Simulation summary

- Ti₄PtNiAl₆ in Imm2, #44, -0.5% equibiaxial strain in (001): EAM (force field) strain energy per atom 0.259 meV per atom, mean biaxial stress (tension positive) -0.527 GPa